Simulation summary

## calcium lanthanum yttrium telluride Ca4LaY3Te8 in #166, selenium substitutional on tellurium (next to 3 Ca, 1 La and 2 Y), substituted fraction x = 1/16
DFT (LDA) results
remark: doubtful: it includes the strain energy of another functional's geometry
substitution energy E_sub: -0.70 eV

## HgZnTe2 in P2, Li substituting for Zn (site 2 of 2), 1 in 6
MACE-MPA-0 (machine-learned potential) results
substitution energy E_sub: -0.69 eV

## MgP2H10O10 in #2, tellurium substitutional on phosphorus, substituted fraction x = 1/4
PET-OMat-S+D3(BJ) (machine-learned potential) results
substitution energy E_sub: 5.04 eV

## intermetallic HfZrAg in #129, zinc substitutional on silver, substituted fraction x = 1/8
r²SCAN+SOC results
remark: doubtful: it includes the strain energy of another functional's geometry
substitution energy E_sub: -0.17 eV

## RbGdTe4 in P4/nbm, Sr substituting for Gd, 1 in 4
SevenNet-0+D3(BJ) (machine-learned potential) results
substitution energy E_sub: 0.56 eV

## indium copper gallium oxide InCuGa2O4 in #2, nitrogen substitutional on oxygen (site 2 of 4), substituted fraction x = 1/16
DFT (r2SCAN) results
substitution energy E_sub: 3.58 eV

## intermetallic NbAu2 in #191, germanium substitutional on gold, substituted fraction x = 1/18
TPSS results
remark: doubtful: it includes the strain energy of another functional's geometry
substitution energy E_sub: 0.70 eV

## cobalt distannide (CoSn2) in #140, iridium substitutional on cobalt, substituted fraction x = 1/8
PET-OMat-S (machine-learned potential) results
substitution energy E_sub: -0.49 eV

## ZnCrNiO4 in Imma, N substituting for O (next to 1 Cr, 2 Ni and 1 Zn), 1 in 16
r²SCAN+rVV10 results
remark: doubtful: it includes the strain energy of another functional's geometry
substitution energy E_sub: 3.28 eV

## intermetallic Sc3Pd7 in #2, cobalt substitutional on palladium (site 4 of 4), substituted fraction x = 1/21
MACE-MPA-0 (machine-learned potential) results
substitution energy E_sub: 1.40 eV

## AlSb in F-43m, B substituting for Al, 1 in 27
PET-OMat-S (machine-learned potential) results
substitution energy E_sub: 1.93 eV

## Ti3Si5C8 in #6, phosphorus substitutional on carbon (site 3 of 8), substituted fraction x = 1/16
DFT (r2SCAN) results
substitution energy E_sub: 1.50 eV

## silver tetracyanoborate (AgBC4N4) in #215, aluminum substitutional on nitrogen, substituted fraction x = 1/16
SevenNet-0 (machine-learned potential) results
substitution energy E_sub: 2.82 eV

## scandium cobalt silicide Sc2Co3Si in #194, indium substitutional on silicon, substituted fraction x = 1/6
hybrid DFT (HSE06) results
substitution energy E_sub: 2.58 eV

## potassium indium chloride KInCl3 in #146, cadmium substitutional on indium (site 1 of 2), substituted fraction x = 1/8
r²SCAN+D3(BJ) results
remark: doubtful
substitution energy E_sub: 0.78 eV

## intermetallic Hf5PtZn4 in #123, indium substitutional on zinc (next to 8 Hf, 1 Pt and 5 Zn), substituted fraction x = 1/16
SevenNet-0 (machine-learned potential) results
remark: doubtful: it relaxed to a cell whose proportions differ from the given one's by over 8%
substitution energy E_sub: 0.32 eV

## intermetallic SrCa7 in #225, zirconium substitutional on strontium, substituted fraction x = 1/4
rev-vdW-DF2 results
remark: doubtful: it includes the strain energy of another functional's geometry
substitution energy E_sub: 1.57 eV

## francium sodium aluminum chloride Fr2NaAlCl6 in #225, calcium substitutional on sodium, substituted fraction x = 1/4
DFT (LDA) results
remark: doubtful: it includes the strain energy of another functional's geometry
substitution energy E_sub: 0.31 eV

## hafnium vanadium arsenide Hf6VAs2 in #157, niobium substitutional on hafnium (12-fold site), substituted fraction x = 1/18
r²SCAN+SOC results
remark: doubtful: it includes the strain energy of another functional's geometry
substitution energy E_sub: -0.08 eV

## Gd2ZnO4 in C2/m, Al substituting for Zn, 1 in 4
DFT (PBEsol) results
substitution energy E_sub: -2.23 eV

## Hf2TiSe2Te4, Br substituting for Te (next to 3 Hf) in a sheet, 1 in 12
DFT (r2SCAN) results
substitution energy E_sub: -0.93 eV

## TiTaCN in #160, oxygen substitutional on carbon, substituted fraction x = 1/7
DFT (PBEsol) results
substitution energy E_sub: -2.55 eV

## Cd2MnSbO6 in #12, zinc substitutional on cadmium, substituted fraction x = 1/8
AM05 results
remark: not the ground state; doubtful: it includes the strain energy of another functional's geometry
substitution energy E_sub: -0.28 eV

## intermetallic RuSn2 in #140, indium substitutional on tin, substituted fraction x = 1/16
DFT (PBEsol) results
substitution energy E_sub: 0.31 eV